First-principles data

Compound  Symmetry  System  Functional  Remark  Result
Bi2Ge2O7  C2/m  (110) surface, 5.7 Å film  DFT (LDA)  doubtful: it includes the strain energy of another functional's geometry  surface energy σ 0.9 J m⁻²
Al3 Ba1 Pd2  Cmcm  -  DFT-PBEsol  -  D(E) averaged from about 0.4 eV below to about 0.4 eV above E_F 0.445 states/eV per atom
B2 Ba2 Cd1 O6  -  film with its surfaces parallel to the (100) planes, approx. thickness 8 Å, Ca instead of the outermost Ba  DFT-PBEsol  -  ⟨d_NN⟩ 1.686 Å; vertical distance between the top and bottom atoms 7.947 Å; shortest interatomic distance between a substituted site and the remainder of the film 2.413 Å
Cu2 Ge1 Hg1 Se2 Te2  C2  indium-on-mercury substitution, substitution level 1/4  hybrid DFT (HSE06)  -  ΔE_sub 0.1 eV
Fe6 Hf1 Sn6  P6/mmm  -  mBEEF  not the ground state  D(E) averaged from about 0.4 eV below to about 0.4 eV above E_F 0.476 states/eV per atom; spin polarization ratio near the Fermi energy -24.54 %; maximum spin magnetic moment on a single atom 2.540 μ_B
Co1 Sn4 (110)  Ccce  10.9 Å thick  HSEsol  -  vacuum work function 4.3 eV
europium oxyfluoride (0001)  R-3m  12.8 Å thick  DFT (r2SCAN)  -  maximum spin magnetic moment on a single atom 5.915 μ_B
Ag3 Al1 Zn3 (0001)  P6_3/m  8.9 Å thick  DFT-PBEsol  -  surface energy σ 1.0 J m⁻²
Pd2 Sb1 Ti1  P4/mmm  arsenic-on-antimony substitution, substitution level 1/8  hybrid DFT (HSE06)  -  D(E) averaged from about 0.4 eV below to about 0.4 eV above E_F 0.430 states/eV per atom
Pt3Al  P4/mbm  Sn substituting for Pt (site 3 of 3), 1 in 24  DFT-PBEsol  -  D(E) averaged from about 0.4 eV below to about 0.4 eV above E_F 0.413 states/eV per atom
Al6 As1 P2 Sb3  P3m1  neutral antisite phosphorus on the arsenic sublattice, cell size N_atoms = 48  optB88-vdW  -  theoretical widest band gap in the vicinity of the Fermi level 0.328 eV; theoretical energy separation between the highest filled and lowest empty states 0.328 eV
PtCuTe4  P2/m  neutral Cu vacancy, 48-atom cell  DFT (r2SCAN)  -  D(E) averaged from about 0.4 eV below to about 0.4 eV above E_F 0.470 states/eV per atom
Bi2 Sb2 Sc2 Te9  -  atomically thin sheet  DFT (LDA)  -  electron affinity (EA) 4.5 eV
Al2 As5 B2 In1 (11-20)  R3m  3.8 Å thick  DFT (r2SCAN)  -  ionisation energy 5.7 eV
Cu3Nb2O8  P-1  Zn substituting for Nb, 1 in 4  DFT-PBEsol  not the ground state; doubtful: the moment doesn't fit the electron count, so bands are partly filled on this k-mesh  D(E) averaged from about 0.4 eV below to about 0.4 eV above E_F 0.332 states/eV per atom; spin polarization ratio near the Fermi energy -3.21 %; cell spin magnetic moment 1.158 μ_B; maximum spin magnetic moment on a single atom 0.502 μ_B
GeSiO4  Cmmm  Br substituting for O (next to 1 Ge and 2 Si), 1 in 16  DFT (r2SCAN)  -  cell spin magnetic moment 1 μ_B; maximum spin magnetic moment on a single atom 0.257 μ_B